DFT results

Formula	Space group	System	Method	Remark	Result
Sc4FeAl3	P4/mmm	+1.6% biaxial strain in the (001) plane	PET-OMat-S (machine-learned potential)	-	E_strain 2.584 meV/atom; average in-plane stress (σxx + σyy)/2 (tensile > 0) 1.310 GPa
Ta3W2Mo	#65	ε_biax = -1% in the (100) plane	PBEsol	doubtful	E_strain 3.345 meV/atom
Rh8Cu	I4/mmm	+4.5% shear strain between [001] and [100]	GFN1-xTB (tight binding)	-	E_strain 4.484 meV/atom; tangential stress 2.488 GPa
BaSrY2O5	#2	ε_biax = -1.5% in the (001) plane	PET-OMat-S (machine-learned potential)	-	E_strain 3.496 meV/atom; average in-plane stress (σxx + σyy)/2 (tensile > 0) -2.226 GPa
Cu2ZnGeTe4	#82	ε = +1.5% along [001], all other strain components zero	vdW-DF	-	E_strain 1.106 meV/atom; σ (uniaxial, tension positive) 0.752 GPa
tetragonal CaTiO3	I4/mcm	-2.25% uniaxial strain along [001]	rigid-ion Morse (force field)	-	E_strain 4.293 meV/atom; σ (uniaxial, tension positive) -5.546 GPa
Zr3Ni4Ge4	#71	ε_biax = +2.4% in the (001) plane	SevenNet-l3i5 (machine-learned potential)	-	E_strain 14.00 meV/atom; average in-plane stress (σxx + σyy)/2 (tensile > 0) 5.873 GPa
MoRuIrO6	#156	ε_biax = -1.2% in the (0001) plane	PET-OMat-S (machine-learned potential)	-	E_strain 3.738 meV/atom; average in-plane stress (σxx + σyy)/2 (tensile > 0) -5.009 GPa
Y2CuZn4Ga3	#115	ε_biax = +1% in the (100) plane	SevenNet-0 (machine-learned potential)	-	E_strain 0.638 meV/atom; average in-plane stress (σxx + σyy)/2 (tensile > 0) 0.561 GPa
D022 TaPd3	-	ε_biax = +0.5% in the (110) plane	EAM (force field)	-	E_strain 0.811 meV/atom; average in-plane stress (σxx + σyy)/2 (tensile > 0) 1.632 GPa
cubic BN	-	ε_biax = +1% in the (111) plane	LDA	-	E_strain 3.881 meV/atom; average in-plane stress (σxx + σyy)/2 (tensile > 0) 10.49 GPa
CdAl2O4	#11	ε_biax = -2% in the (001) plane	r²SCAN	-	E_strain 11.06 meV/atom; average in-plane stress (σxx + σyy)/2 (tensile > 0) -8.651 GPa
HfZr2TiO8	#21	ε_biax = +1.5% in the (010) plane	PBEsol	-	E_strain 4.748 meV/atom; average in-plane stress (σxx + σyy)/2 (tensile > 0) 4.004 GPa
W3MoO12	Pmmm	-1.6% biaxial strain in the (010) plane	PET-MAD-S 1.6 (machine-learned potential)	-	E_strain 9.298 meV/atom; average in-plane stress (σxx + σyy)/2 (tensile > 0) -6.987 GPa
CeGa	#63	ε_biax = -1% in the (001) plane	PET-OMat-S (machine-learned potential)	-	E_strain 1.546 meV/atom; average in-plane stress (σxx + σyy)/2 (tensile > 0) -0.978 GPa
Pb4Sn3S6Se	#8	ε_[010] = -2%, uniaxial	r²SCAN	-	E_strain 2.159 meV/atom; σ (uniaxial, tension positive) -1.263 GPa
Ag2HgSnSe4	#31	ε_[010] = +2%, uniaxial	PBEsol	-	E_strain 1.262 meV/atom; σ (uniaxial, tension positive) 0.765 GPa
wurtzite InN	#186	ε_biax = +1.5% in the (0001) plane	LDA	-	E_strain 5.563 meV/atom; average in-plane stress (σxx + σyy)/2 (tensile > 0) 3.789 GPa
GaAl2As3	#156	+3.6% (0001) biaxial strain, out-of-plane dimension fixed	r²SCAN	doubtful: two programs disagree under PBEsol	E_strain 31.85 meV/atom
Rh2O3(II)-type Fe2O3	#60	ε_biax = -1.5% in the (100) plane	SevenNet-0 (machine-learned potential)	-	E_strain 3.194 meV/atom; average in-plane stress (σxx + σyy)/2 (tensile > 0) -3.258 GPa
RhSn2	Cmce	+2% uniaxial strain along [100]	HSE06	-	E_strain 3.803 meV/atom; σ (uniaxial, tension positive) 3.067 GPa
W2SO5	P4mm	+2.4% shear strain between [001] and [110]	PBEsol	doubtful: it relaxed to a cell whose proportions differ from the given one's by over 8%	E_strain 0.256 meV/atom; tangential stress 0.190 GPa
LiLuNiPb	#216	ε_biax = +1.5% in the (001) plane	PBEsol	-	E_strain 3.580 meV/atom; average in-plane stress (σxx + σyy)/2 (tensile > 0) 2.213 GPa
TiNbMoAl2	#2	ε_[001] = +2%, uniaxial	PET-OMAD-S (machine-learned potential)	-	E_strain 2.664 meV/atom; σ (uniaxial, tension positive) 2.707 GPa